{"formula": "GaRuMg", "sg": "Amm2", "case": "(100) surface plane, 6.3-Å-thick slab", "xc": "DFT (r2SCAN)", "mean distance to the nearest neighbour [Å]": 2.562, "distance between the film's outermost nuclei [Å]": 4.456, "shortest distance between two atoms [Å]": 2.474}
{"formula": "NbP2", "sg": "C2/m", "case": "(010) surface plane, 6.5-Å-thick slab", "xc": "DFT (r2SCAN)", "mean distance to the nearest neighbour [Å]": 2.380, "distance between the film's outermost nuclei [Å]": 4.960, "shortest distance between two atoms [Å]": 2.151}
{"formula": "CeBr3", "sg": "P6_3/m", "case": "(10-10) surface plane, 13.8-Å-thick slab", "xc": "DFT (PBEsol)", "mean distance to the nearest neighbour [Å]": 3.000, "distance between the film's outermost nuclei [Å]": 12.60, "shortest distance between two atoms [Å]": 2.952}
{"formula": "IrCr", "sg": "P4/mmm", "case": "(110) surface plane, 13.1-Å-thick slab", "xc": "DFT (PBEsol)", "remark": "doubtful", "mean distance to the nearest neighbour [Å]": 2.577, "distance between the film's outermost nuclei [Å]": 11.25, "shortest distance between two atoms [Å]": 2.537}
{"formula": "ZnFrI3", "sg": "Cmc2_1", "case": "(110) surface plane, 14.5-Å-thick slab", "xc": "hybrid DFT (HSE06)", "mean distance to the nearest neighbour [Å]": 2.872, "distance between the film's outermost nuclei [Å]": 13.52, "shortest distance between two atoms [Å]": 2.561}
{"formula": "Hf2N2Se", "sg": "P6_3/mmc", "case": "(11-20) surface plane, 7.2-Å-thick slab", "xc": "hybrid DFT (HSE06)", "mean distance to the nearest neighbour [Å]": 2.196, "distance between the film's outermost nuclei [Å]": 7.559, "shortest distance between two atoms [Å]": 2.037}
{"formula": "Mo3W2Nb2", "sg": "C2/m", "case": "(100) surface plane, 5.0-Å-thick slab", "xc": "DFT (r2SCAN)", "mean distance to the nearest neighbour [Å]": 2.622, "distance between the film's outermost nuclei [Å]": 3.945, "shortest distance between two atoms [Å]": 2.606}
{"formula": "Pd2Ni6N", "case": "(111) film, about 8 Å thick (on the ordered crystal's own axes), with V for the outermost Ni", "xc": "DFT (PBEsol)", "mean distance to the nearest neighbour [Å]": 2.039, "height between the outermost atoms [Å]": 6.658, "distance from a replaced site to the nearest atom of the rest of the film [Å]": 1.929}
{"formula": "FeNi3", "sg": "P4/nmm", "case": "(100) surface plane, 6.1-Å-thick slab", "xc": "DFT (r2SCAN)", "mean distance to the nearest neighbour [Å]": 2.387, "distance between the film's outermost nuclei [Å]": 4.777, "shortest distance between two atoms [Å]": 2.361}
{"formula": "AlFe", "sg": "Imma", "case": "(001) surface plane, 8.2-Å-thick slab", "xc": "DFT (r2SCAN)", "mean distance to the nearest neighbour [Å]": 2.470, "distance between the film's outermost nuclei [Å]": 6.370, "shortest distance between two atoms [Å]": 2.383}
{"formula": "Al2BAs3", "sg": "I-4m2", "case": "(100) surface plane, 3.8-Å-thick slab", "xc": "DFT (PBEsol)", "mean distance to the nearest neighbour [Å]": 2.222, "distance between the film's outermost nuclei [Å]": 3.492, "shortest distance between two atoms [Å]": 2.013}
{"formula": "ordered Zr0.5Ti0.5Si2", "sg": "P-1", "case": "(010) surface plane, 5.0-Å-thick slab", "xc": "DFT (r2SCAN)", "mean distance to the nearest neighbour [Å]": 2.468, "distance between the film's outermost nuclei [Å]": 3.926, "shortest distance between two atoms [Å]": 2.382}
{"formula": "TiPtAu", "sg": "I4mm", "case": "(110) surface, 9.4 Å film", "xc": "DFT (r2SCAN)", "mean distance to the nearest neighbour [Å]": 2.616, "distance between the film's outermost nuclei [Å]": 7.242, "shortest distance between two atoms [Å]": 2.535}
{"formula": "Ir2Si", "sg": "Pnma", "case": "(001) surface plane, 7.6-Å-thick slab", "xc": "DFT (r2SCAN)", "mean distance to the nearest neighbour [Å]": 2.410, "distance between the film's outermost nuclei [Å]": 6.208, "shortest distance between two atoms [Å]": 2.359}
{"formula": "Cs3PtO4", "sg": "I4/mmm", "case": "(100) surface, 16.8 Å film", "xc": "DFT (r2SCAN)", "mean distance to the nearest neighbour [Å]": 2.297, "distance between the film's outermost nuclei [Å]": 15.87, "shortest distance between two atoms [Å]": 1.841}
{"formula": "ZrKTe2", "case": "(11-20) film, thickness ≈ 8 Å, indices referred to the ordered cell, Rb substituted for the outermost K", "xc": "DFT (PBEsol)", "mean distance to the nearest neighbour [Å]": 2.967, "height between the outermost atoms [Å]": 7.294, "distance from a replaced site to the nearest atom of the rest of the film [Å]": 3.637}
{"formula": "AgPtY", "sg": "Cmcm", "case": "(010) surface plane, 14.3-Å-thick slab", "xc": "DFT (r2SCAN)", "mean distance to the nearest neighbour [Å]": 2.809, "distance between the film's outermost nuclei [Å]": 12.74, "shortest distance between two atoms [Å]": 2.740}
{"formula": "LaMn2GeSi", "sg": "I4mm", "case": "(100) surface, 8.0 Å film", "xc": "DFT (PBEsol)", "mean distance to the nearest neighbour [Å]": 2.471, "distance between the film's outermost nuclei [Å]": 6.240, "shortest distance between two atoms [Å]": 2.279}
{"formula": "NbPdSi", "sg": "Pnma", "case": "(010) surface, 5.6 Å film", "xc": "DFT (r2SCAN)", "mean distance to the nearest neighbour [Å]": 2.487, "distance between the film's outermost nuclei [Å]": 3.980, "shortest distance between two atoms [Å]": 2.416}
{"formula": "Ga5PAs3Sb", "sg": "R3m", "case": "(11-20) surface plane, 6.1-Å-thick slab", "xc": "DFT (r2SCAN)", "mean distance to the nearest neighbour [Å]": 2.432, "distance between the film's outermost nuclei [Å]": 4.947, "shortest distance between two atoms [Å]": 2.318}
{"formula": "AlPt2Ba2", "sg": "R-3m", "case": "(10-10) surface plane, 5.0-Å-thick slab", "xc": "DFT (PBEsol)", "mean distance to the nearest neighbour [Å]": 2.697, "shortest distance between two atoms [Å]": 2.426}
{"formula": "SrPtPoO6", "sg": "P312", "case": "(11-20) surface, 10.8 Å film", "xc": "hybrid DFT (HSE06)", "mean distance to the nearest neighbour [Å]": 2.018, "distance between the film's outermost nuclei [Å]": 10.05, "shortest distance between two atoms [Å]": 1.843}
{"formula": "Al2C", "sg": "P6_3/mmc", "case": "(11-20) surface plane, 9.3-Å-thick slab", "xc": "DFT (r2SCAN)", "mean distance to the nearest neighbour [Å]": 1.993, "distance between the film's outermost nuclei [Å]": 7.611, "shortest distance between two atoms [Å]": 1.897}
{"formula": "Bi2CaO4", "sg": "Fdd2", "case": "(010) surface plane, 14.9-Å-thick slab", "xc": "DFT (PBEsol)", "mean distance to the nearest neighbour [Å]": 2.176, "distance between the film's outermost nuclei [Å]": 12.99, "shortest distance between two atoms [Å]": 2.103}